When Ba$_2$Br$_6$NaTl (R3, no. 146) is calculated with r2SCAN-L, the E$_{form}$ is -2.06 eV per atom.
When ordered LiIn$_{0.5}$Al$_{0.5}$S$_2$ (I-4, no. 82) is calculated with vdW-DF2, the E$_{form}$ is -1.43 eV per atom.
We ran PBEsol on Hf2Zr3Rh (R-3m) and found that its E$_{form}$ is -0.21 eV per atom.
When AuIn$_2$Pd (P-3m1, no. 164) is calculated with PBEsol, the E$_{form}$ is -0.35 eV per atom.
We ran PBEsol on BaInNi (P6$_3$/mmc, no. 194) and found that its E$_{form}$ is -0.13 eV per atom.
We ran HSE06 on AsAu$_3$Se$_4$ (P-43m, no. 215) and found that its E$_{form}$ is 0.22 eV per atom.
When F$_6$Rb$_3$Sb (R3, no. 146) is calculated with r2SCAN+D4, the E$_{form}$ is -2.80 eV per atom.
We ran SevenNet-l3i5 (machine-learned potential) on CaO$_4$PbRb$_2$ (P2/m, no. 10) and found that its E$_{form}$ is -1.62 eV per atom.
When ScSiZn$_2$ (P4/mmm, no. 123) is calculated with LDA, the E$_{form}$ is -0.45 eV per atom.
When F$_6$IrSn (R-3, no. 148) is calculated with vdW-DF-cx, the E$_{form}$ is -1.97 eV per atom.
We ran r2SCAN on AgAuCa (Imma, no. 74) and found that its E$_{form}$ is -0.48 eV per atom.
We ran PET-OMat-S (machine-learned potential) on CaIrLa$_2$ (R3m, no. 160) and found that its E$_{form}$ is -0.44 eV per atom.
We ran HSE06 on Al$_2$As$_4$BGa (R3m, no. 160) and found that its E$_{form}$ is -0.29 eV per atom.
When F$_6$NaRbZn (P312, no. 149) is calculated with PBEsol (remark: doubtful: a missing or small moment may come from starting with too little spin, or none), the E$_{form}$ is -1.94 eV per atom.
We ran TM on Sr2Ir2AlSi (P4mm) and found that its E$_{form}$ is -0.61 eV per atom.
When ZrWSSe3 (P3m1) is calculated with r2SCAN+rVV10, the E$_{form}$ is -1.01 eV per atom.
We ran PET-MAD-S 1.6 (machine-learned potential) on Pb$_2$Pt (Fm-3m, no. 225) and found that its E$_{form}$ is -0.29 eV per atom.
We ran HSE06 on TaRh (P4/nmm) (remark: doubtful: it includes the strain energy of another functional's geometry) and found that its E$_{form}$ is -0.57 eV per atom.
When AsBaLi (P6$_3$/mmc, no. 194) is calculated with r2SCAN, the E$_{form}$ is -1.20 eV per atom.
When ordered Mg$_{0.5}$Zn$_{0.5}$S$_{0.75}$Te$_{0.25}$ (Cmmm, no. 65) is calculated with PBEsol+D3(BJ), the E$_{form}$ is -0.93 eV per atom.
When ordered Mg$_{0.8}$Zn$_{0.2}$S (I-4m2, no. 119) is calculated with PBEsol, the E$_{form}$ is -1.29 eV per atom.
We ran r2SCAN-L on MgSnF6 (R-3) and found that its E$_{form}$ is -3.02 eV per atom.
When Mn$_2$OsSi (Pmmm, no. 47) is calculated with r2SCAN (remark: doubtful), the E$_{form}$ is -0.23 eV per atom.
We ran PET-OMAD-S+D3(BJ) (machine-learned potential) on BiS$_2$SbTe (Cm, no. 8) and found that its E$_{form}$ is -0.36 eV per atom.
When Ge$_3$S$_4$Se$_2$ (C2/m, no. 12) is calculated with r2SCAN+rVV10 (remark: doubtful: it includes the strain energy of another functional's geometry), the E$_{form}$ is -0.28 eV per atom.
When La4Hf3ZrGe4 (C2/m) is calculated with HSE06, the E$_{form}$ is -0.67 eV per atom.
When Bi$_4$CdGa$_4$Se (R3m, no. 160) is calculated with PET-OMAD-S (machine-learned potential), the E$_{form}$ is -0.06 eV per atom.
We ran r2SCAN on TiAlCu2 (P4/nmm) and found that its E$_{form}$ is -0.22 eV per atom.
We ran RPA@r2SCAN on Li$_2$O (Pnma, no. 62) and found that its E$_{form}$ is -1.96 eV per atom. Experimentally, Li2O (anti-fluorite, Fm-3m) has a formation enthalpy of -142.6 kcal/mol (298 K).
We ran WC on InMg$_2$Ru$_3$ (Cmmm, no. 65) and found that its E$_{form}$ is 0.23 eV per atom.
We ran HSE06 on ZnHOF (R3m) (started as R3m) (remark: doubtful: it includes the strain energy of another functional's geometry) and found that its E$_{form}$ is -1.75 eV per atom.
When IrZn2 (Fm-3m) is calculated with HSE06 (remark: doubtful: it includes the strain energy of another functional's geometry), the E$_{form}$ is 0.06 eV per atom.